DFT results

compound, symmetry, case, experimental value, theory, remark, result
Li2CdSnTe3Se, #8, -, -, r2SCAN, -, unit-cell parameter a 8.793 Å; unit-cell edge length b 8.952 Å; cell parameter along the c axis 7.670 Å; theoretical density 4.712 g/cm3; average nearest-neighbor distance ⟨dNN⟩ 2.637 Å; angle between the a and c axes of the conventional cell 124.4 degrees
MnSnS4, #10, -, -, HSE06, -, highest spin moment of any atom 3.526 μ_B
K2RbSc3Se6, Cm, -, -, WC, doubtful, direction-averaged hole mass mh (harmonic mean) 0.448 mₑ
Sc4PdPt3Zn2, #8, -, -, r2SCAN, -, mean atomic volume 18.0 Å^3/atom
RbKO, #216, -, -, SevenNet-0 (machine-learned potential), -, isotropic aggregate VP 3.360 km s⁻¹; aggregate shear-wave velocity VS 1.516 km s⁻¹; ΘD (elastic) 175.3 K
ScYN2, #59, with the lattice vectors of ScInN2, -, revPBE0+SOC, -, calculated band gap 1.43 eV
FeCoSn4, #97, -, -, PET-OMat-S (machine-learned potential), -, mean atomic volume 19.0 Å^3/atom
Ra2AsI, #166, -, -, r2SCAN, without LO-TO splitting, highest-frequency Γ mode without LO–TO splitting 129 1/cm
cassiterite (tin(IV) oxide), -, "uniaxially strained by -4.5% along [110], zero transverse strain", "unstrained SnO2 (rutile, P42/mnm): band gap = 3.7 eV", HSE06, -, calculated direct band gap 3.309 eV
TaHfWMo, #216, -, -, r2SCAN, -, λe-ph 0.725; 300 K electron mean free path 4.684 nm
ZrIr2Ga, #139, -, -, LDA, -, ΔEf -0.77 eV atom⁻¹
Sr6S5Te, C2/m, -, -, r2SCAN+rVV10, -, direction-averaged hole mass mh (harmonic mean) 0.551 mₑ
Pb2MgSnSe4, #10, "ε_[010] = +0.75%, uniaxial", -, HISS, -, calculated band gap 0.28 eV
Pb4MgS5, #166, at 2 gigapascals, -, HSE06, -, mean atomic volume 24.0 Å^3/atom
KFeI4, #81, -, -, r2SCAN50, -, calculated band gap 5.16 eV
CaCuGa6, P4/mmm, -, -, PBEsol, without LO-TO splitting, highest-frequency Γ mode without LO–TO splitting 261 1/cm